DFT results

Na3Al2(PO4)3 in C2/c, No. 15, gap: G0W0, wavelength: 193, thickness: 500 by r²SCAN with independent particles and G0W0's gap, at long wavelengths → index of refraction n(λ → ∞) at the independent-particle level 1.52, zero-frequency birefringence at the independent-particle level 0.005